Calculated properties

Crystal	Space group	Theory	Electron effective mass m* [m0]	lab value
Ca3Al2Ge3O12	Ia-3d	DFT (r2SCAN)	0.39	-
indium(III) telluride (In2Te3)	Cm	r2SCAN+rVV10	0.26	In2Te3 (α, F-43m): electron mass = 0.7 m_e (density-of-states)
TlAg3ZrSe4	P-43m	r2SCAN+rVV10	0.64	-
C5H5CdCl3N4	P2_1/c	r2SCAN+rVV10	5.30	-